{"compound": "cyclo[CCCCHCHCH](ads) → CCHCHCHCC(ads) on Mo(321)", "method": "harmonic transition-state theory on r2SCAN+rVV10//rev-vdW-DF2", "remark": "the same calculation in rev-vdW-DF2 missed its lab check on barriers; the barrier may be too low, as DFT didn't follow the whole path", "log10(k_1/s⁻¹), forward step, T = 200 °C": 7.8, "log10(k_1/s⁻¹), forward step, T = 300 °C": 8.7, "log10(k_1/s⁻¹), forward step, T = 400 °C": 9.3, "log10 of the reverse rate coefficient in s⁻¹ at 300 °C": -0.1}
{"compound": "reaction tmm* → CH2C(CH)CH2* + H* on Al-terminated RuAl(100)", "system": "tmm: trimethylenemethane", "method": "harmonic transition-state theory on rev-vdW-DF2", "remark": "this method missed its lab check on barriers", "log10(k_1/s⁻¹), forward step, T = 200 °C": -2.1, "log10(k_1/s⁻¹), forward step, T = 300 °C": 0.5, "log10(k_1/s⁻¹), forward step, T = 400 °C": 2.4, "300 °C reverse rate constant per site at unit coverages, log10(k/s⁻¹)": 5.6}
{"compound": "the reaction Ir(cyclo[CCHCHCHCH])(CO)2* → Ir(CO)2* + cyclo[CCHCHCHCH]* on Al/Ir-terminated IrAl(110)", "method": "harmonic transition-state theory on optB88-vdW//rev-vdW-DF2", "remark": "the same calculation in rev-vdW-DF2 missed its lab check on barriers", "log10(k_1/s⁻¹), forward step, T = 200 °C": 3.7, "log10(k_1/s⁻¹), forward step, T = 300 °C": 5.4, "log10(k_1/s⁻¹), forward step, T = 400 °C": 6.6, "300 °C reverse rate constant per site at unit coverages, log10(k/s⁻¹)": 8.3}
{"compound": "elementary step CH3CHC(O)CHCHCHC* + * → CH2CHC(O)CHCHCHC* + H* on Rh(111)", "method": "harmonic transition-state theory on optB88-vdW//rev-vdW-DF2", "remark": "the same calculation in rev-vdW-DF2 missed its lab check on barriers", "log10(k_1/s⁻¹), forward step, T = 200 °C": 5.6, "log10(k_1/s⁻¹), forward step, T = 300 °C": 6.7, "log10(k_1/s⁻¹), forward step, T = 400 °C": 7.6, "300 °C reverse rate constant per site at unit coverages, log10(k/s⁻¹)": 6.2}
{"compound": "loss of one Cl atom from adsorbed SiClCH3 to the surface, forming SiCH3* and Cl*, on Si-terminated TaSi2(10-12)", "method": "harmonic transition-state theory on r2SCAN+rVV10//rev-vdW-DF2", "remark": "the same calculation in rev-vdW-DF2 missed its lab check on barriers", "log10(k_1/s⁻¹), forward step, T = 200 °C": 8.7, "log10(k_1/s⁻¹), forward step, T = 300 °C": 9.4, "log10(k_1/s⁻¹), forward step, T = 400 °C": 9.9, "300 °C reverse rate constant per site at unit coverages, log10(k/s⁻¹)": 2.8}
{"compound": "dissociation of adsorbed Al(CH2CHCH2)(N(CH3)2) into adsorbed Al(CH2CHCH2) and adsorbed N(CH3)2 on Al/Co-terminated CoAl(110)", "method": "harmonic transition-state theory on r2SCAN+rVV10//rev-vdW-DF2", "remark": "the same calculation in rev-vdW-DF2 missed its lab check on barriers; the slab's lower magnetic state isn't used", "log10(k_1/s⁻¹), forward step, T = 200 °C": 3.9, "log10(k_1/s⁻¹), forward step, T = 300 °C": 5.6, "log10(k_1/s⁻¹), forward step, T = 400 °C": 6.8, "300 °C reverse rate constant per site at unit coverages, log10(k/s⁻¹)": 5.5}
{"compound": "SiCl3CH3_ads → SiCl2CH3_ads + Cl_ads on silicon-terminated tetragonal MoSi2(112)", "method": "harmonic transition-state theory on r2SCAN+rVV10//rev-vdW-DF2", "remark": "the same calculation in rev-vdW-DF2 missed its lab check on barriers", "log10(k_1/s⁻¹), forward step, T = 200 °C": 2.4, "log10(k_1/s⁻¹), forward step, T = 300 °C": 4.1, "log10(k_1/s⁻¹), forward step, T = 400 °C": 5.3, "300 °C reverse rate constant per site at unit coverages, log10(k/s⁻¹)": -7.7, "log10 of the reactive sticking coefficient at 300 °C": -8.3}
{"compound": "TaNF2* → TaNF* + F* on the N-terminated ε-TaN(10-11) surface", "method": "harmonic transition-state theory on optB88-vdW//rev-vdW-DF2", "remark": "the same calculation in rev-vdW-DF2 missed its lab check on barriers", "log10(k_1/s⁻¹), forward step, T = 200 °C": 5.5, "log10(k_1/s⁻¹), forward step, T = 300 °C": 6.8, "log10(k_1/s⁻¹), forward step, T = 400 °C": 7.7, "300 °C reverse rate constant per site at unit coverages, log10(k/s⁻¹)": 5.3}
{"compound": "elementary step BHBr* + * → BH* + Br* on W(110)", "method": "harmonic transition-state theory on rev-vdW-DF2", "remark": "this method missed its lab check on barriers", "log10(k_1/s⁻¹), forward step, T = 200 °C": 10.6, "log10(k_1/s⁻¹), forward step, T = 300 °C": 10.9, "log10(k_1/s⁻¹), forward step, T = 400 °C": 11.2, "300 °C reverse rate constant per site at unit coverages, log10(k/s⁻¹)": 3.0}
{"compound": "reaction cyclo[C(C)CHCHCHCH]* → CHCHCHC(C)CH* on Ni-terminated δ-Ni2Si(100) (axes b < a < c)", "method": "harmonic transition-state theory on r2SCAN+rVV10//rev-vdW-DF2", "remark": "the same calculation in rev-vdW-DF2 missed its lab check on barriers", "log10(k_1/s⁻¹), forward step, T = 200 °C": -3.4, "log10(k_1/s⁻¹), forward step, T = 300 °C": -0.5, "log10(k_1/s⁻¹), forward step, T = 400 °C": 1.5, "log10 of the reverse rate coefficient in s⁻¹ at 300 °C": 6.1}
{"compound": "the reaction PF3* → PF2* + F* on Co/Si-terminated CoSi(100)", "method": "harmonic transition-state theory on rev-vdW-DF2", "remark": "this method missed its lab check on barriers", "log10(k_1/s⁻¹), forward step, T = 200 °C": 4.3, "log10(k_1/s⁻¹), forward step, T = 300 °C": 5.8, "log10(k_1/s⁻¹), forward step, T = 400 °C": 6.8, "300 °C reverse rate constant per site at unit coverages, log10(k/s⁻¹)": 8.0, "log10 of the reactive sticking coefficient at 300 °C": 0.0}
{"compound": "elementary step Al(CH3)3Cl* + NiCl* → Al(CH3)2Cl* + Ni(CH3)Cl* on Al/Ni-terminated NiAl(110)", "method": "harmonic transition-state theory on RPBE//rev-vdW-DF2", "remark": "the path may rise further; only an estimate, as no saddle converged", "log10 of the forward rate coefficient in s⁻¹ per surface site at 200 °C, for unit coverages of the reactants": 8.0, "log10 of the forward rate coefficient in s⁻¹ per surface site at 300 °C, for unit coverages of the reactants": 8.9, "log10 of the forward rate coefficient in s⁻¹ per surface site at 400 °C, for unit coverages of the reactants": 9.6, "300 °C reverse rate constant per site at unit coverages, log10(k/s⁻¹)": 2.8}
{"compound": "surface reaction TaF5* + Al* → TaF4* + AlF* on the Al-terminated Al3Ta(110) surface", "method": "harmonic transition-state theory on rev-vdW-DF2", "remark": "this method missed its lab check on barriers", "log10 of the forward rate coefficient in s⁻¹ per surface site at 200 °C, for unit coverages of the reactants": 6.4, "log10 of the forward rate coefficient in s⁻¹ per surface site at 300 °C, for unit coverages of the reactants": 7.7, "log10 of the forward rate coefficient in s⁻¹ per surface site at 400 °C, for unit coverages of the reactants": 8.5, "300 °C reverse rate constant per site at unit coverages, log10(k/s⁻¹)": 6.8}
{"compound": "the reaction Ir(MeCp)(cod)* → Ir(cyclo[CCH2CH2CHCHCH2CH2CH])(MeCp)* + H* on Ir(111) precovered with 1.2 (MeCp) per nm²", "system": "1.61 nm² cell, cod: 1,5-cyclooctadiene", "method": "harmonic transition-state theory on r2SCAN+rVV10//rev-vdW-DF2", "remark": "the same calculation in rev-vdW-DF2 missed its lab check on clean surfaces' barriers; the barrier may be too high, as the path starts above the reactants' lowest state; may be too fast, as any rise to the separated fragments isn't counted", "log10(k_1/s⁻¹), forward step, T = 200 °C": 7.5, "log10(k_1/s⁻¹), forward step, T = 300 °C": 8.1, "log10(k_1/s⁻¹), forward step, T = 400 °C": 8.6}
{"compound": "reaction Co(iPr-dad)2* → Co(iPr-dad)* + iPr-dad* on Si-terminated CoSi2(111)", "system": "iPr-dad: 1,4-diisopropyl-1,4-diazabutadiene", "method": "harmonic transition-state theory on r2SCAN+rVV10//rev-vdW-DF2", "remark": "the same calculation in rev-vdW-DF2 missed its lab check on barriers; DFT didn't follow the whole path", "log10(k_1/s⁻¹), forward step, T = 200 °C": 10.3, "log10(k_1/s⁻¹), forward step, T = 300 °C": 10.9, "log10(k_1/s⁻¹), forward step, T = 400 °C": 11.3, "300 °C reverse rate constant per site at unit coverages, log10(k/s⁻¹)": -19.4, "log10 of the reactive sticking coefficient at 300 °C": 0.0}
{"compound": "formation of NH2* and H* from NH3* on the Ru(0001) slab with Cp preadsorbed at a surface density of 1.3 nm⁻²", "system": "1.59 nm² cell", "method": "harmonic transition-state theory on rev-vdW-DF2", "remark": "this method missed its lab check on clean surfaces' barriers", "log10(k_1/s⁻¹), forward step, T = 200 °C": 2.6, "log10(k_1/s⁻¹), forward step, T = 300 °C": 4.4, "log10(k_1/s⁻¹), forward step, T = 400 °C": 5.7, "300 °C reverse rate constant per site at unit coverages, log10(k/s⁻¹)": 1.6}